N3 O9 Tl1 (R-3c, no. 167) was studied in DFT-HSE06, where its energy of formation equals -0.26 eV per atom.